DFT results

triclinic NH4Na2Tl3Be2InAlF14 (space group P1, #1)
functional: r2SCAN
total magnetic moment per atom: 0.00 μB per atom

orthorhombic NbMo2Al (space group Cmmm, #65)
functional: r2SCAN
total magnetic moment per atom: 0.00 μB per atom

tetragonal Sr2FeMoO6 (space group I4/m, #87)
functional: r2SCAN
total magnetic moment per atom: 0.40 μB per atom
experimental value: saturation moment per atom 0.36 μB (double perovskite)

monoclinic RbMgAlP2 (space group P2/m, #10)
functional: HSE06
total magnetic moment per atom: 0.00 μB per atom

ScSbSe2S (space group Pnma)
functional: r2SCAN
total magnetic moment per atom: 0.00 μB per atom

cubic TiRuBeSn (space group F-43m, #216)
functional: r2SCAN
total magnetic moment per atom: 0.00 μB per atom

tetragonal TiNBr (space group P4/nmm, #129)
functional: r2SCAN
total magnetic moment per atom: 0.00 μB per atom

hexagonal Mn3Pt (space group P63/mmc, #194)
functional: r2SCAN
total magnetic moment per atom: 0.92 μB per atom

tetragonal PaAl2Ge (space group P4/mmm, #123)
functional: r2SCAN
total magnetic moment per atom: 0.00 μB per atom

triclinic K6AlO3 (space group P-1, #2)
functional: PBEsol
total magnetic moment per atom: 0.00 μB per atom

monoclinic GaCrVO4Br (space group C2/m, #12)
functional: r2SCAN+U
total magnetic moment per atom: 0.00 μB per atom

orthorhombic Nb2MnCo2NiSb3 (space group Imm2, #44)
functional: r2SCAN
remark: the magnetic order is undecided
total magnetic moment per atom: 0.00 μB per atom

tetragonal NdCuSb2 (space group P4/nmm, #129)
functional: r2SCAN
remark: 4f moments left out
total magnetic moment per atom: 0.00 μB per atom

orthorhombic V3O7F (space group Pmmn, #59)
functional: HSE06
total magnetic moment per atom: 0.00 μB per atom

hexagonal Ba3Al2Si3 (space group P-62m, #189)
functional: vdW-DF3-opt2
total magnetic moment per atom: 0.00 μB per atom

Cu4Cd2Zn (space group R-3)
functional: r2SCAN
total magnetic moment per atom: 0.00 μB per atom